Simulation summary

crystal; system; theory; remark; intensity-weighted centroid of the harmonic frequencies [cm⁻¹]
Si(001)-(2×1) surface covered with adsorbed chlorine; band of the antisymmetric Ge-H stretch of GeH3 bonded to Ge (2 modes per cell) at the reacting site after the step GeH4(g) + Cl* → GeH3* + HCl(g) (at a surface Ge atom next to Si), 2.4 nm² cell; PBEsol; the product may have lower forms; 2126